Crystal, Symmetry, System, Method, Remark, Result, measured
RuNb4(100) slab, C2/m, 12.9 Å thick layer, hybrid DFT (HSE06), -, density of states within about 0.2 eV of the Fermi level 0.725 states/eV per atom, -
Sn2PtSe6, R-3, "sheet, 1 layer", hybrid DFT (HSE06), -, electron affinity 4.46 eV, -
lanthanum oxychloride, P4/nmm, -, r2SCAN+SOC, -, computed band gap 4.49 eV, -
Ti2Te3, R-3, -, r2SCAN+SOC, -, density of states within about 0.4 eV of the Fermi level 0.738 states/eV per atom, -
Zr4In2N, I41/amd, -, DFT (PBEsol), -, lowest optical phonon at the zone centre (negative if imaginary) 57.53 cm⁻¹, -
barium iron tantalate, Fm-3m, "V_{Ta}^0 center, 40-atom supercell, referenced to the pure elements", MS-B86bl, not the ground state; doubtful: it includes the strain energy of another functional's geometry, formation energy 10.52 eV, -
ZrTeS4, P2/m, "2D form, 4 layers thick", HSE06+D3, -, mean distance to the nearest neighbour 2.575 Å; height between the outermost atoms 21.02 Å; mean spacing of the layers 6.031 Å, -
AlZn2AgSe4(100) slab, I-42m, 11.5 Å thick layer, hybrid DFT (HSE06), -, electron affinity 4.43 eV, -
Te4O9, R-3, "Pd_{Te} center (6-fold site), 1-in-8 replacement", hybrid DFT (HSE06), doubtful: it includes the strain energy of another functional's geometry, substitution energy 6.42 eV, -
IrGe4, P3121, "Pt_{Ge} center (site 2 of 3), 1-in-24 replacement", rev-vdW-DF2, -, density of states within about 0.4 eV of the Fermi level 0.283 states/eV per atom, -
magnesium indium selenide, P-42m, "In_{Mg}^0 center, 28-atom supercell, referenced to the pure elements", DFT (PBEsol), -, formation energy 2.00 eV, -
W4Mo2C3, Cm, "neutral C vacancy (site 1 of 2), 27-atom cell, from the pure elements", DFT (PBEsol), -, formation energy 0.75 eV, -
TiVRhGa, F-43m, -, r2SCAN+D3(BJ)-ATM, -, volume 14.3 Å³ per atom, -
Cd2Hg2SSe3, Pm, "neutral Se vacancy (site 3 of 3), 32-atom cell, from the pure elements", hybrid DFT (HSE06), doubtful: it includes the strain energy of another functional's geometry, formation energy 2.19 eV, -
MnVZr2Ge2(001) slab, P-4m2, 14.1 Å thick layer, DFT (r2SCAN), doubtful, net magnetic moment 0.39 μB per atom, -
ordered HfS0.5Te1.5, C2/m, -, DFT (LDA), -, computed band gap 0.00 eV, -
Zn2Ag4Ca(100) slab, I4/mmm, 10.4 Å thick layer, vdW-DF-cx, doubtful, density of states within about 0.2 eV of the Fermi level 0.427 states/eV per atom, -
Sr2Zn2GeSn, P-6m2, -, DFT (r2SCAN), -, density of states within about 0.4 eV of the Fermi level 0.257 states/eV per atom, -
fluorite-type cobalt disilicide, -, "Nb_{Si} center, 1-in-16 replacement", DFT (PBEsol), -, density of states within about 0.4 eV of the Fermi level 0.385 states/eV per atom, -
FeMnBaP2, I-4m2, -, DFT (LDA), -, density of states within about 0.4 eV of the Fermi level 0.941 states/eV per atom; spin polarisation near the Fermi level -17.70 %; largest spin moment on one atom 0.415 μB, -
NbYSi(100) slab, I4/mmm, 5.9 Å thick layer, hybrid DFT (HSE06), -, work function 3.65 eV, -
AuCoBaP(100) slab, P4/nmm, 5.7 Å thick layer, DFT (LDA), -, computed band gap 0.00 eV, -
PdCo2Si2, P4/mbm, -, PET-OMat-S (machine-learned potential), -, shear modulus (Hill average) 89.94 GPa; Young's modulus (Hill average) 234.9 GPa; elastic constant C11 340.0 GPa; elastic constant C12 152.0 GPa; elastic constant C13 114.4 GPa; elastic constant C33 372.8 GPa, -
AuFr5Br4(100) slab, I4/mmm, 5.2 Å thick layer, HISS, doubtful: it includes the strain energy of another functional's geometry, surface energy 0.14 J/m², -
Ti4TaAl5, P2/m, "neutral Al vacancy (site 1 of 3), 30-atom cell", DFT (r2SCAN), -, mean outward shift of the defect site's first shell of neighbours 0.000 Å; largest shift of a host atom 0.051 Å, -
Ni2Co2TaZr, Imm2, -, EAM (force field), -, bulk modulus 166 GPa, -
BaCaAsF, -, "(101) film, about 8 Å thick (on the ordered crystal's own axes), with Pb for the outermost Ca", DFT (r2SCAN), -, electron affinity 2.57 eV, -
Ni8Cu, I4/mmm, "(110) surface, 20.8 Å film", DFT (r2SCAN), -, surface energy 2.55 J/m², -
monoclinic indium germanate, -, -, DD-r2SCANH, -, computed band gap 5.08 eV, band gap = 4.43 eV
CrTi3TaC5, R3m, -, DFT (PBEsol), -, density of states within about 0.4 eV of the Fermi level 0.404 states/eV per atom; spin polarisation near the Fermi level 28.88 %; largest spin moment on one atom 1.203 μB, -
AgCo2S4, I41/amd, "Pb_{Ag} center, 1-in-4 replacement", DFT (PBEsol), -, density of states within about 0.4 eV of the Fermi level 0.397 states/eV per atom, -
Al3Co(0001) slab, P63/mmc, 7.5 Å thick layer, DFT (r2SCAN), -, mean distance to the nearest neighbour 2.429 Å; distance between the film's outermost nuclei 6.168 Å; shortest distance between two atoms 2.379 Å, -